Simulation summary

PBEsol predicts that BaFeCoP2 (I-4m2, no. 119) (remark: without LO-TO splitting) has a top optical phonon of 419 cm⁻¹.

PBEsol gives ordered Cs0.5K0.5Br (R-3m, no. 166) (2 GPa) (remark: without LO-TO splitting) a top optical phonon of 140 cm⁻¹.